First-principles data

When the (13-1) surface plane of TaBiCl8 in C2/c, monoclinic is calculated with r2SCAN+rVV10, the E_surf is 0.12 J/m2. When the (01-15) surface plane of NiCuO3 in R3c, rhombohedral is calculated with DFT-r2SCAN (remark: may be polar), the E_surf is 1.40 J/m2. When the (131) surface plane of InFe2Th2 in Cmmm, orthorhombic is calculated with DFT-r2SCAN, the E_surf is 1.33 J/m2. When the (0001) surface of Ni12AlO26 in R-3 is calculated with DFT-r2SCAN, the E_surf is 0.05 J/m2. We ran DFT-r2SCAN on the (111) surface plane of RbPO3 (rubidium metaphosphate) in Cmcm, orthorhombic and found that its E_surf is 0.04 J/m2. When the (111) surface plane of Co2MnB2 in Cmmm, orthorhombic is calculated with DFT-r2SCAN, the E_surf is 1.75 J/m2. When the (111) surface plane of Ni3ScB in Pm-3m, cubic (no spin) is calculated with DFT-r2SCAN, the E_surf is 1.78 J/m2. When the (100) surface plane of Co3Se4 (tricobalt tetraselenide) in C2/c, monoclinic is calculated with DFT-r2SCAN, the E_surf is 0.38 J/m2. When the (10-2) surface of ZrNb3Mn4Si4 in Pm is calculated with DFT-r2SCAN, the E_surf is 2.49 J/m2. When the (010) surface plane of AlCoNa2O4 in Pc, monoclinic is calculated with DFT-r2SCAN, the E_surf is 0.82 J/m2. We ran r2SCAN+rVV10 on the (10-14) surface plane of Nb3MnSe8 in R3m, rhombohedral (remark: may be polar) and found that its E_surf is 0.54 J/m2. We ran r2SCAN+rVV10 on the (30-2) surface plane of SnTl4S4 in C2/m, monoclinic and found that its E_surf is 0.26 J/m2.